Relaxed structures from a DFT study of these cases:
- a 2-atom Fe cluster on bare WC(0001), ending in W
- a single Fe adatom on bare WC(0001), ending in W
- a 3-atom Fe cluster on bare WC(0001), ending in W
- a 4-atom Fe cluster on bare WC(0001), ending in W
- a 5-atom Fe cluster on bare WC(0001), ending in W
- a 6-atom Fe cluster on bare WC(0001), ending in W

They can include metastable forms and reference structures, such as a clean host or a free molecule. Learned potentials proposed many of the starting structures, and made any amorphous part.

A slab (C36FeW48, net moment 2.8 μB), relaxed in r2SCAN+rVV10 with the first 36 atoms held:
85
Lattice="10.0706 0 0 -5.0353 8.7213 0 0 0 27" pbc="T T F"
W 0 0 2
W 5.035 0 2
W 2.518 1.454 2
W 7.553 1.454 2
W 0 2.907 2
W 5.035 2.907 2
W -2.518 4.361 2
W 2.518 4.361 2
W 0 5.814 2
W 5.035 5.814 2
W -2.518 7.268 2
W 2.518 7.268 2
C 1.678 0 3.416
C 6.714 0 3.416
C -0.839 1.454 3.416
C 4.196 1.454 3.416
C 1.678 2.907 3.416
C 6.714 2.907 3.416
C -0.839 4.361 3.416
C 4.196 4.361 3.416
C -3.357 5.814 3.416
C 1.678 5.814 3.416
C -0.839 7.268 3.416
C 4.196 7.268 3.416
W 0 0 4.833
W 5.035 0 4.833
W 2.518 1.454 4.833
W 7.553 1.454 4.833
W 0 2.907 4.833
W 5.035 2.907 4.833
W -2.518 4.361 4.833
W 2.518 4.361 4.833
W 0 5.814 4.833
W 5.035 5.814 4.833
W -2.518 7.268 4.833
W 2.518 7.268 4.833
C 1.678 0 6.253
C 6.714 0 6.253
C -0.839 1.454 6.253
C 4.196 1.454 6.253
C 1.679 2.908 6.253
C 6.714 2.907 6.253
C -0.839 4.361 6.253
C 4.196 4.361 6.253
C -3.357 5.814 6.253
C 1.679 5.815 6.253
C -0.84 7.268 6.252
C 4.196 7.268 6.259
W 0.001 0.001 7.673
W 5.034 0.001 7.666
W 2.519 1.454 7.666
W 7.552 1.455 7.669
W 0 2.909 7.666
W 5.035 2.906 7.666
W -2.517 4.36 7.666
W 2.517 4.36 7.669
W -0.001 5.814 7.666
W 5.036 5.813 7.673
W -2.516 7.268 7.669
W 2.516 7.268 7.673
C 1.692 0 9.099
C 6.707 0.012 9.099
C -0.847 1.465 9.099
C 4.196 1.454 9.1
C 1.682 2.914 9.106
C 6.717 2.901 9.106
C 4.189 4.349 9.099
C -0.839 4.361 9.1
C -3.343 5.815 9.099
C 1.672 5.802 9.099
C -0.846 7.268 9.106
C 4.196 7.268 9.123
W 0.018 0.032 10.472
W 5.026 0 10.454
W 2.522 1.461 10.454
W 7.554 1.45 10.465
W 0.004 2.915 10.454
W 5.04 2.899 10.454
W -2.513 4.353 10.454
W 2.519 4.364 10.465
W -0.009 5.814 10.454
W 5.054 5.782 10.472
W -2.521 7.268 10.465
W 2.481 7.268 10.472
Fe 4.196 7.269 12.345

A slab (C36FeW48, net moment 2.5 μB), relaxed in RPBE with the first 36 atoms held:
85
Lattice="10.0706 0 0 -5.0353 8.7213 0 0 0 27" pbc="T T F"
W 0 0 2
W 5.035 0 2
W 2.518 1.454 2
W 7.553 1.454 2
W 0 2.907 2
W 5.035 2.907 2
W -2.518 4.361 2
W 2.518 4.361 2
W 0 5.814 2
W 5.035 5.814 2
W -2.518 7.268 2
W 2.518 7.268 2
C 1.678 0 3.416
C 6.714 0 3.416
C -0.839 1.454 3.416
C 4.196 1.454 3.416
C 1.678 2.907 3.416
C 6.714 2.907 3.416
C -0.839 4.361 3.416
C 4.196 4.361 3.416
C -3.357 5.814 3.416
C 1.678 5.814 3.416
C -0.839 7.268 3.416
C 4.196 7.268 3.416
W 0 0 4.833
W 5.035 0 4.833
W 2.518 1.454 4.833
W 7.553 1.454 4.833
W 0 2.907 4.833
W 5.035 2.907 4.833
W -2.518 4.361 4.833
W 2.518 4.361 4.833
W 0 5.814 4.833
W 5.035 5.814 4.833
W -2.518 7.268 4.833
W 2.518 7.268 4.833
C 1.678 0 6.271
C 6.714 0 6.271
C -0.839 1.454 6.271
C 4.196 1.454 6.272
C 1.679 2.908 6.271
C 6.714 2.907 6.271
C -0.839 4.361 6.272
C 4.197 4.361 6.272
C -3.357 5.814 6.272
C 1.678 5.815 6.271
C -0.84 7.268 6.271
C 4.196 7.268 6.277
W 0.001 0.001 7.707
W 5.034 0 7.701
W 2.518 1.454 7.701
W 7.552 1.454 7.704
W 0 2.908 7.701
W 5.035 2.906 7.701
W -2.517 4.36 7.701
W 2.517 4.36 7.704
W -0.001 5.814 7.701
W 5.036 5.813 7.707
W -2.517 7.268 7.704
W 2.516 7.268 7.707
C 1.689 0 9.152
C 6.709 0.009 9.152
C -0.845 1.462 9.152
C 4.196 1.454 9.151
C 1.682 2.913 9.158
C 6.717 2.901 9.158
C -0.839 4.361 9.151
C 4.191 4.352 9.152
C -3.347 5.815 9.152
C 1.674 5.805 9.152
C -0.846 7.268 9.158
C 4.196 7.268 9.173
W 0.014 0.025 10.547
W 5.028 0.001 10.52
W 2.522 1.46 10.52
W 7.554 1.452 10.531
W 0.003 2.914 10.52
W 5.038 2.901 10.52
W -2.513 4.355 10.52
W 2.518 4.362 10.531
W -0.007 5.814 10.52
W 5.049 5.79 10.547
W -2.519 7.268 10.531
W 2.489 7.268 10.547
Fe 4.196 7.268 12.425

A slab (C36Fe2W48, net moment 4.9 μB), relaxed in r2SCAN+rVV10 with the first 36 atoms held:
86
Lattice="10.0706 0 0 -5.0353 8.7213 0 0 0 27" pbc="T T F"
W 0 0 2
W 5.035 0 2
W 2.518 1.454 2
W 7.553 1.454 2
W 0 2.907 2
W 5.035 2.907 2
W -2.518 4.361 2
W 2.518 4.361 2
W 0 5.814 2
W 5.035 5.814 2
W -2.518 7.268 2
W 2.518 7.268 2
C 1.678 0 3.416
C 6.714 0 3.416
C -0.839 1.454 3.416
C 4.196 1.454 3.416
C 1.678 2.907 3.416
C 6.714 2.907 3.416
C -0.839 4.361 3.416
C 4.196 4.361 3.416
C -3.357 5.814 3.416
C 1.678 5.814 3.416
C -0.839 7.268 3.416
C 4.196 7.268 3.416
W 0 0 4.833
W 5.035 0 4.833
W 2.518 1.454 4.833
W 7.553 1.454 4.833
W 0 2.907 4.833
W 5.035 2.907 4.833
W -2.518 4.361 4.833
W 2.518 4.361 4.833
W 0 5.814 4.833
W 5.035 5.814 4.833
W -2.518 7.268 4.833
W 2.518 7.268 4.833
C 1.678 -0.001 6.256
C 6.713 0 6.252
C -0.839 1.453 6.251
C 4.197 1.453 6.256
C 1.679 2.907 6.252
C 6.713 2.908 6.252
C -0.839 4.361 6.252
C 4.196 4.361 6.251
C -3.357 5.815 6.252
C 1.679 5.814 6.252
C -0.84 7.268 6.252
C 4.196 7.268 6.252
W 5.037 -0.001 7.673
W 10.069 0 7.67
W 2.518 1.453 7.671
W 7.555 1.454 7.667
W 0 2.909 7.668
W 5.036 2.908 7.67
W -2.518 4.361 7.665
W 2.516 4.362 7.668
W 0 5.814 7.664
W 5.034 5.813 7.667
W -2.518 7.267 7.673
W 2.517 7.268 7.665
C 6.717 0.003 9.099
C 4.207 1.457 9.113
C 9.225 1.463 9.101
C 1.67 2.922 9.092
C 6.725 2.908 9.093
C -0.836 4.357 9.1
C 4.192 4.371 9.101
C 1.681 5.809 9.1
C 6.709 5.813 9.099
C -0.836 7.263 9.096
C 4.19 7.258 9.094
C -3.365 8.714 9.113
W 0.003 5.809 10.448
W 2.503 1.478 10.492
W 7.548 1.457 10.457
W -0.007 2.91 10.461
W 5.058 2.935 10.469
W -2.51 4.361 10.451
W 2.519 4.368 10.46
W 5.035 5.82 10.457
W -2.509 7.238 10.49
W 2.513 7.261 10.451
W 0.021 8.699 10.49
W 5 8.716 10.469
Fe 1.743 0.074 12.367
Fe 4.099 1.435 12.367

A slab (C36Fe2W48, net moment 4.7 μB), relaxed in RPBE with the first 36 atoms held:
86
Lattice="10.0706 0 0 -5.0353 8.7213 0 0 0 27" pbc="T T F"
W 0 0 2
W 5.035 0 2
W 2.518 1.454 2
W 7.553 1.454 2
W 0 2.907 2
W 5.035 2.907 2
W -2.518 4.361 2
W 2.518 4.361 2
W 0 5.814 2
W 5.035 5.814 2
W -2.518 7.268 2
W 2.518 7.268 2
C 1.678 0 3.416
C 6.714 0 3.416
C -0.839 1.454 3.416
C 4.196 1.454 3.416
C 1.678 2.907 3.416
C 6.714 2.907 3.416
C -0.839 4.361 3.416
C 4.196 4.361 3.416
C -3.357 5.814 3.416
C 1.678 5.814 3.416
C -0.839 7.268 3.416
C 4.196 7.268 3.416
W 0 0 4.833
W 5.035 0 4.833
W 2.518 1.454 4.833
W 7.553 1.454 4.833
W 0 2.907 4.833
W 5.035 2.907 4.833
W -2.518 4.361 4.833
W 2.518 4.361 4.833
W 0 5.814 4.833
W 5.035 5.814 4.833
W -2.518 7.268 4.833
W 2.518 7.268 4.833
C 1.678 -0.001 6.274
C 6.713 0 6.27
C -0.84 1.453 6.27
C 4.197 1.454 6.274
C 1.679 2.907 6.27
C 6.713 2.908 6.27
C -0.839 4.36 6.27
C 4.197 4.361 6.27
C -3.357 5.815 6.27
C 1.679 5.814 6.27
C -0.84 7.268 6.27
C 4.196 7.268 6.27
W 5.036 0 7.708
W 10.07 0 7.705
W 2.518 1.453 7.706
W 7.555 1.454 7.702
W 0 2.909 7.702
W 5.036 2.908 7.705
W -2.518 4.361 7.699
W 2.517 4.362 7.702
W 0 5.815 7.699
W 5.034 5.813 7.702
W -2.518 7.267 7.708
W 2.518 7.268 7.699
C 1.671 2.92 9.142
C 6.722 2.907 9.146
C -0.837 7.264 9.147
C 4.192 7.261 9.146
C 6.715 0.003 9.15
C 4.204 1.457 9.164
C 9.226 1.46 9.153
C -0.837 4.356 9.151
C 4.193 4.369 9.153
C 1.681 5.81 9.151
C 6.711 5.815 9.151
C -3.364 8.716 9.164
W 7.549 1.455 10.522
W -0.006 2.91 10.525
W 5.053 2.929 10.545
W -2.512 4.361 10.515
W 2.518 4.368 10.525
W 0.003 5.808 10.513
W 5.036 5.819 10.522
W 2.515 7.263 10.515
W 5.008 8.717 10.545
W 2.505 1.475 10.561
W -2.51 7.245 10.561
W 0.016 8.703 10.561
Fe 1.751 0.062 12.452
Fe 4.106 1.421 12.452

A slab (C36Fe3W48, net moment 8.5 μB), relaxed in r2SCAN+rVV10 with the first 36 atoms held:
87
Lattice="10.0706 0 0 -5.0353 8.7213 0 0 0 27" pbc="T T F"
W 0 0 2
W 5.035 0 2
W 2.518 1.454 2
W 7.553 1.454 2
W 0 2.907 2
W 5.035 2.907 2
W -2.518 4.361 2
W 2.518 4.361 2
W 0 5.814 2
W 5.035 5.814 2
W -2.518 7.268 2
W 2.518 7.268 2
C 1.678 0 3.416
C 6.714 0 3.416
C -0.839 1.454 3.416
C 4.196 1.454 3.416
C 1.678 2.907 3.416
C 6.714 2.907 3.416
C -0.839 4.361 3.416
C 4.196 4.361 3.416
C -3.357 5.814 3.416
C 1.678 5.814 3.416
C -0.839 7.268 3.416
C 4.196 7.268 3.416
W 0 0 4.833
W 5.035 0 4.833
W 2.518 1.454 4.833
W 7.553 1.454 4.833
W 0 2.907 4.833
W 5.035 2.907 4.833
W -2.518 4.361 4.833
W 2.518 4.361 4.833
W 0 5.814 4.833
W 5.035 5.814 4.833
W -2.518 7.268 4.833
W 2.518 7.268 4.833
C 1.679 0 6.255
C 6.715 0 6.251
C -0.839 1.454 6.255
C 4.196 1.454 6.252
C 1.678 2.906 6.251
C 6.714 2.907 6.252
C -0.839 4.361 6.252
C 4.196 4.361 6.252
C -3.357 5.815 6.251
C 1.679 5.815 6.252
C -0.84 7.268 6.252
C 4.196 7.268 6.255
W 0 0 7.674
W 5.039 0 7.665
W 2.52 1.453 7.671
W 7.552 1.456 7.671
W -0.001 2.909 7.671
W 5.035 2.907 7.664
W -2.52 4.364 7.665
W 2.515 4.357 7.665
W 0 5.814 7.664
W 5.034 5.813 7.671
W -2.516 7.269 7.671
W 2.517 7.266 7.671
C 1.699 0 9.104
C 6.712 0 9.098
C -0.849 1.471 9.104
C 4.201 1.452 9.095
C 1.679 2.909 9.098
C 6.713 2.913 9.095
C -0.844 4.364 9.095
C 4.191 4.357 9.095
C -3.356 5.813 9.098
C 1.677 5.809 9.095
C -0.834 7.27 9.095
C 4.186 7.25 9.104
W 5.035 2.907 10.449
W 0 5.814 10.449
W 0 0 10.5
W 5.033 0 10.451
W 2.548 1.473 10.479
W 7.521 1.47 10.479
W 0.002 2.943 10.479
W -2.517 4.359 10.451
W 2.519 4.363 10.451
W 5.037 5.779 10.479
W -2.487 7.248 10.479
W 2.486 7.252 10.479
Fe 1.538 0 12.42
Fe -0.769 1.332 12.42
Fe 4.266 7.389 12.42

A slab (C36Fe3W48, net moment 8.4 μB), relaxed in r2SCAN+rVV10 with the first 36 atoms held:
87
Lattice="10.0706 0 0 -5.0353 8.7213 0 0 0 27" pbc="T T F"
W 0 0 2
W 5.035 0 2
W 2.518 1.454 2
W 7.553 1.454 2
W 0 2.907 2
W 5.035 2.907 2
W -2.518 4.361 2
W 2.518 4.361 2
W 0 5.814 2
W 5.035 5.814 2
W -2.518 7.268 2
W 2.518 7.268 2
C 1.678 0 3.416
C 6.714 0 3.416
C -0.839 1.454 3.416
C 4.196 1.454 3.416
C 1.678 2.907 3.416
C 6.714 2.907 3.416
C -0.839 4.361 3.416
C 4.196 4.361 3.416
C -3.357 5.814 3.416
C 1.678 5.814 3.416
C -0.839 7.268 3.416
C 4.196 7.268 3.416
W 0 0 4.833
W 5.035 0 4.833
W 2.518 1.454 4.833
W 7.553 1.454 4.833
W 0 2.907 4.833
W 5.035 2.907 4.833
W -2.518 4.361 4.833
W 2.518 4.361 4.833
W 0 5.814 4.833
W 5.035 5.814 4.833
W -2.518 7.268 4.833
W 2.518 7.268 4.833
C 1.678 0 6.252
C 6.714 0 6.254
C -0.84 1.454 6.252
C 4.196 1.454 6.255
C 1.679 2.908 6.252
C 6.714 2.908 6.254
C -0.839 4.361 6.252
C 4.196 4.36 6.253
C -3.357 5.814 6.252
C 1.678 5.814 6.252
C -0.839 7.268 6.252
C 4.196 7.268 6.252
W 0.002 0.001 7.667
W 2.517 1.454 7.666
W 7.554 1.454 7.672
W 0.002 2.907 7.667
W 5.035 2.908 7.672
W -2.517 4.362 7.666
W 2.517 4.363 7.667
W -0.002 5.813 7.667
W 5.034 5.816 7.667
W -2.518 7.266 7.667
W 2.518 7.267 7.666
W -0.001 8.72 7.672
C -0.831 1.454 9.098
C 4.184 1.454 9.102
C 1.672 2.917 9.097
C 6.72 2.918 9.102
C -0.828 4.362 9.097
C 4.192 4.368 9.098
C -3.362 5.824 9.097
C 1.673 5.804 9.097
C -0.843 7.261 9.098
C 4.207 7.267 9.097
C -3.363 8.712 9.097
C 1.684 8.711 9.102
W 2.495 1.454 10.462
W 7.587 1.454 10.498
W 0.001 2.921 10.459
W 5.018 2.937 10.497
W -2.506 4.38 10.462
W 2.505 4.354 10.459
W 0.011 5.806 10.459
W 5.047 5.822 10.459
W 2.529 7.248 10.462
W -2.53 7.274 10.459
W -0.017 8.692 10.497
W 5.036 8.708 10.459
Fe 6.68 0.058 12.391
Fe 4.265 1.454 12.391
Fe 6.678 2.846 12.392

A slab (C36Fe3W48, net moment 8.3 μB), relaxed in RPBE with the first 36 atoms held:
87
Lattice="10.0706 0 0 -5.0353 8.7213 0 0 0 27" pbc="T T F"
W 0 0 2
W 5.035 0 2
W 2.518 1.454 2
W 7.553 1.454 2
W 0 2.907 2
W 5.035 2.907 2
W -2.518 4.361 2
W 2.518 4.361 2
W 0 5.814 2
W 5.035 5.814 2
W -2.518 7.268 2
W 2.518 7.268 2
C 1.678 0 3.416
C 6.714 0 3.416
C -0.839 1.454 3.416
C 4.196 1.454 3.416
C 1.678 2.907 3.416
C 6.714 2.907 3.416
C -0.839 4.361 3.416
C 4.196 4.361 3.416
C -3.357 5.814 3.416
C 1.678 5.814 3.416
C -0.839 7.268 3.416
C 4.196 7.268 3.416
W 0 0 4.833
W 5.035 0 4.833
W 2.518 1.454 4.833
W 7.553 1.454 4.833
W 0 2.907 4.833
W 5.035 2.907 4.833
W -2.518 4.361 4.833
W 2.518 4.361 4.833
W 0 5.814 4.833
W 5.035 5.814 4.833
W -2.518 7.268 4.833
W 2.518 7.268 4.833
C 1.679 0 6.273
C 6.714 0 6.269
C -0.839 1.454 6.273
C 4.196 1.454 6.271
C 1.678 2.907 6.269
C 6.714 2.907 6.271
C -0.839 4.36 6.27
C 4.196 4.361 6.271
C -3.357 5.815 6.269
C 1.679 5.815 6.271
C -0.84 7.268 6.27
C 4.196 7.268 6.273
W 0 0 7.708
W 5.039 0 7.7
W 2.519 1.453 7.705
W 7.552 1.455 7.705
W -0.001 2.909 7.705
W 5.035 2.907 7.698
W -2.52 4.364 7.7
W 2.516 4.357 7.7
W 0 5.814 7.698
W 5.034 5.813 7.705
W -2.516 7.268 7.705
W 2.517 7.266 7.705
C 4.198 1.452 9.147
C 6.714 2.91 9.147
C -0.842 4.362 9.147
C 4.193 4.36 9.147
C 1.679 5.811 9.147
C -0.837 7.27 9.147
C 1.695 0 9.154
C 6.711 0 9.151
C -0.848 1.468 9.154
C 1.679 2.909 9.151
C -3.356 5.812 9.151
C 4.188 7.253 9.154
W 5.032 0 10.516
W 5.035 2.907 10.512
W -2.516 4.358 10.516
W 2.519 4.364 10.516
W 0 5.814 10.512
W 0 0 10.563
W 2.541 1.469 10.551
W 7.528 1.466 10.552
W 0.002 2.935 10.551
W 5.037 5.786 10.552
W -2.494 7.253 10.551
W 2.493 7.255 10.552
Fe 1.546 0 12.508
Fe -0.773 1.339 12.508
Fe 4.262 7.382 12.507

A slab (C36Fe4W48, net moment 10.9 μB), relaxed in r2SCAN+rVV10 with the first 36 atoms held:
88
Lattice="10.0706 0 0 -5.0353 8.7213 0 0 0 27" pbc="T T F"
W 0 0 2
W 5.035 0 2
W 2.518 1.454 2
W 7.553 1.454 2
W 0 2.907 2
W 5.035 2.907 2
W -2.518 4.361 2
W 2.518 4.361 2
W 0 5.814 2
W 5.035 5.814 2
W -2.518 7.268 2
W 2.518 7.268 2
C 1.678 0 3.416
C 6.714 0 3.416
C -0.839 1.454 3.416
C 4.196 1.454 3.416
C 1.678 2.907 3.416
C 6.714 2.907 3.416
C -0.839 4.361 3.416
C 4.196 4.361 3.416
C -3.357 5.814 3.416
C 1.678 5.814 3.416
C -0.839 7.268 3.416
C 4.196 7.268 3.416
W 0 0 4.833
W 5.035 0 4.833
W 2.518 1.454 4.833
W 7.553 1.454 4.833
W 0 2.907 4.833
W 5.035 2.907 4.833
W -2.518 4.361 4.833
W 2.518 4.361 4.833
W 0 5.814 4.833
W 5.035 5.814 4.833
W -2.518 7.268 4.833
W 2.518 7.268 4.833
C 1.678 0.001 6.249
C 1.678 5.813 6.249
C 6.713 0 6.25
C -0.839 1.454 6.253
C 4.197 1.453 6.251
C 1.678 2.907 6.253
C 6.714 2.907 6.252
C -0.839 4.361 6.252
C 4.197 4.361 6.251
C -3.357 5.814 6.251
C -0.839 7.268 6.25
C 4.196 7.268 6.25
W 10.069 -0.001 7.668
W 2.52 1.455 7.669
W 7.553 1.451 7.671
W 0.001 2.907 7.673
W 5.04 2.907 7.668
W -2.518 4.363 7.671
W 2.52 4.36 7.668
W -0.002 5.815 7.668
W 5.034 5.817 7.666
W -2.521 7.272 7.664
W 2.514 7.264 7.664
W -0.001 8.719 7.666
C 1.679 0.001 9.091
C 4.199 1.445 9.09
C 9.23 1.435 9.095
C 1.69 2.907 9.099
C 6.706 2.907 9.107
C -0.841 4.379 9.095
C 4.199 4.369 9.09
C -3.362 5.825 9.09
C 1.678 5.814 9.091
C -0.844 7.272 9.097
C 4.191 7.263 9.097
C 1.673 8.71 9.09
W -2.511 7.28 10.448
W 2.524 7.256 10.448
W 5.031 0 10.456
W 2.542 1.438 10.474
W 7.532 1.41 10.493
W 0.005 2.907 10.506
W 5.012 2.907 10.467
W -2.539 4.404 10.494
W 2.542 4.377 10.474
W 0.002 5.842 10.476
W 5.031 5.814 10.456
W 5.037 8.694 10.476
Fe -0.805 1.589 12.433
Fe 1.546 2.907 12.419
Fe 6.793 2.906 12.361
Fe -0.804 4.226 12.433

A slab (C36Fe4W48, net moment 10.1 μB), relaxed in r2SCAN+rVV10 with the first 36 atoms held:
88
Lattice="10.0706 0 0 -5.0353 8.7213 0 0 0 27" pbc="T T F"
W 0 0 2
W 5.035 0 2
W 2.518 1.454 2
W 7.553 1.454 2
W 0 2.907 2
W 5.035 2.907 2
W -2.518 4.361 2
W 2.518 4.361 2
W 0 5.814 2
W 5.035 5.814 2
W -2.518 7.268 2
W 2.518 7.268 2
C 1.678 0 3.416
C 6.714 0 3.416
C -0.839 1.454 3.416
C 4.196 1.454 3.416
C 1.678 2.907 3.416
C 6.714 2.907 3.416
C -0.839 4.361 3.416
C 4.196 4.361 3.416
C -3.357 5.814 3.416
C 1.678 5.814 3.416
C -0.839 7.268 3.416
C 4.196 7.268 3.416
W 0 0 4.833
W 5.035 0 4.833
W 2.518 1.454 4.833
W 7.553 1.454 4.833
W 0 2.907 4.833
W 5.035 2.907 4.833
W -2.518 4.361 4.833
W 2.518 4.361 4.833
W 0 5.814 4.833
W 5.035 5.814 4.833
W -2.518 7.268 4.833
W 2.518 7.268 4.833
C 1.678 0 6.25
C 6.713 0 6.25
C -0.839 1.454 6.25
C 1.679 2.907 6.25
C 1.679 5.815 6.25
C -0.839 7.267 6.25
C 4.196 1.454 6.25
C 6.714 2.907 6.253
C -0.84 4.361 6.25
C 4.196 4.361 6.253
C -3.357 5.814 6.252
C 4.196 7.267 6.251
W -0.002 0.003 7.667
W 2.517 1.451 7.668
W 7.552 1.455 7.668
W 0.003 2.908 7.667
W 5.035 2.906 7.674
W -2.516 4.361 7.674
W 2.519 4.361 7.668
W 0.003 5.813 7.668
W 5.035 5.815 7.673
W -2.519 7.267 7.668
W 2.517 7.271 7.667
W -0.003 8.719 7.667
C 1.671 0.009 9.094
C 4.19 1.444 9.092
C -0.827 1.457 9.093
C 1.675 2.897 9.094
C 6.718 2.9 9.103
C -0.827 4.361 9.092
C 4.186 4.361 9.107
C -3.351 5.823 9.107
C 1.675 5.825 9.093
C -0.829 7.266 9.094
C 4.19 7.278 9.091
C 1.671 8.712 9.094
W 0.007 0.008 10.457
W 7.566 1.431 10.459
W 2.507 1.456 10.457
W 0.005 2.898 10.457
W 5.018 2.871 10.499
W -2.477 4.358 10.499
W 2.49 4.362 10.461
W 0.003 5.824 10.457
W 5.015 5.849 10.498
W -2.505 7.293 10.462
W 2.508 7.265 10.457
W 0.006 8.712 10.457
Fe 6.671 2.983 12.43
Fe 4.317 4.355 12.426
Fe 6.66 5.706 12.427
Fe 5.823 4.44 14.195

A slab (C36Fe4W48, net moment 10.5 μB), relaxed in RPBE with the first 36 atoms held:
88
Lattice="10.0706 0 0 -5.0353 8.7213 0 0 0 27" pbc="T T F"
W 0 0 2
W 5.035 0 2
W 2.518 1.454 2
W 7.553 1.454 2
W 0 2.907 2
W 5.035 2.907 2
W -2.518 4.361 2
W 2.518 4.361 2
W 0 5.814 2
W 5.035 5.814 2
W -2.518 7.268 2
W 2.518 7.268 2
C 1.678 0 3.416
C 6.714 0 3.416
C -0.839 1.454 3.416
C 4.196 1.454 3.416
C 1.678 2.907 3.416
C 6.714 2.907 3.416
C -0.839 4.361 3.416
C 4.196 4.361 3.416
C -3.357 5.814 3.416
C 1.678 5.814 3.416
C -0.839 7.268 3.416
C 4.196 7.268 3.416
W 0 0 4.833
W 5.035 0 4.833
W 2.518 1.454 4.833
W 7.553 1.454 4.833
W 0 2.907 4.833
W 5.035 2.907 4.833
W -2.518 4.361 4.833
W 2.518 4.361 4.833
W 0 5.814 4.833
W 5.035 5.814 4.833
W -2.518 7.268 4.833
W 2.518 7.268 4.833
C 1.678 0.001 6.268
C 6.713 0 6.269
C -0.839 1.453 6.271
C 4.196 1.453 6.269
C 1.679 2.907 6.271
C 6.713 2.907 6.271
C -0.839 4.361 6.271
C 4.196 4.361 6.269
C -3.357 5.814 6.269
C 1.678 5.814 6.268
C -0.839 7.268 6.269
C 4.196 7.268 6.269
W 10.069 -0.001 7.703
W 2.521 1.454 7.704
W 7.553 1.451 7.707
W 0.001 2.907 7.707
W 5.038 2.907 7.705
W -2.518 4.363 7.707
W 2.521 4.36 7.704
W -0.002 5.815 7.703
W 5.035 5.817 7.7
W -2.521 7.271 7.699
W 2.514 7.265 7.699
W -0.001 8.719 7.7
C 1.679 -0.001 9.144
C 4.198 1.446 9.143
C 9.229 1.438 9.145
C 1.689 2.907 9.149
C -0.842 4.376 9.145
C 4.198 4.368 9.143
C -3.362 5.822 9.142
C 1.679 5.815 9.144
C -0.843 7.271 9.148
C 4.192 7.265 9.149
C 1.674 8.714 9.142
C 6.707 2.907 9.161
W 2.538 1.441 10.545
W 5.013 2.907 10.54
W 2.538 4.374 10.545
W 0 5.837 10.546
W 5.031 5.816 10.52
W -2.512 7.277 10.515
W 2.523 7.259 10.515
W -0.004 8.72 10.52
W 5.035 8.698 10.546
W 7.534 1.416 10.567
W 0.006 2.907 10.573
W -2.536 4.398 10.567
Fe 6.808 2.907 12.443
Fe -0.796 1.591 12.521
Fe 1.56 2.907 12.502
Fe -0.796 4.224 12.521

A slab (C36Fe4W48, net moment 9.8 μB), relaxed in RPBE with the first 36 atoms held:
88
Lattice="10.0706 0 0 -5.0353 8.7213 0 0 0 27" pbc="T T F"
W 0 0 2
W 5.035 0 2
W 2.518 1.454 2
W 7.553 1.454 2
W 0 2.907 2
W 5.035 2.907 2
W -2.518 4.361 2
W 2.518 4.361 2
W 0 5.814 2
W 5.035 5.814 2
W -2.518 7.268 2
W 2.518 7.268 2
C 1.678 0 3.416
C 6.714 0 3.416
C -0.839 1.454 3.416
C 4.196 1.454 3.416
C 1.678 2.907 3.416
C 6.714 2.907 3.416
C -0.839 4.361 3.416
C 4.196 4.361 3.416
C -3.357 5.814 3.416
C 1.678 5.814 3.416
C -0.839 7.268 3.416
C 4.196 7.268 3.416
W 0 0 4.833
W 5.035 0 4.833
W 2.518 1.454 4.833
W 7.553 1.454 4.833
W 0 2.907 4.833
W 5.035 2.907 4.833
W -2.518 4.361 4.833
W 2.518 4.361 4.833
W 0 5.814 4.833
W 5.035 5.814 4.833
W -2.518 7.268 4.833
W 2.518 7.268 4.833
C 1.678 0 6.269
C 6.713 0 6.269
C -0.839 1.454 6.269
C 4.196 1.455 6.27
C 1.679 2.907 6.269
C 6.714 2.907 6.271
C -0.84 4.361 6.27
C 4.196 4.361 6.271
C -3.357 5.814 6.271
C 1.679 5.815 6.269
C -0.839 7.267 6.269
C 4.197 7.267 6.27
W -0.002 0.002 7.702
W 2.517 1.451 7.701
W 7.552 1.456 7.702
W 0.002 2.908 7.701
W 5.035 2.906 7.709
W -2.517 4.361 7.709
W 2.52 4.361 7.702
W 0.002 5.814 7.701
W 5.035 5.815 7.71
W -2.519 7.266 7.702
W 2.517 7.27 7.702
W -0.002 8.72 7.701
C 1.673 0.007 9.146
C 4.192 1.447 9.147
C -0.831 1.455 9.146
C 1.675 2.899 9.146
C -0.832 4.361 9.146
C 1.675 5.823 9.146
C -0.831 7.267 9.145
C 4.192 7.275 9.146
C 1.673 8.715 9.146
C 6.717 2.902 9.156
C 4.189 4.36 9.157
C -3.353 5.82 9.156
W 0.002 0.008 10.522
W 7.564 1.434 10.522
W 2.509 1.452 10.522
W 0.007 2.901 10.522
W 2.493 4.36 10.523
W 0.006 5.821 10.522
W -2.505 7.288 10.522
W 2.509 7.27 10.523
W 0.002 8.712 10.523
W 5.016 2.876 10.574
W -2.481 4.362 10.574
W 5.018 5.845 10.576
Fe 6.668 2.985 12.541
Fe 4.298 4.363 12.534
Fe 6.661 5.73 12.535
Fe 5.876 4.357 14.231
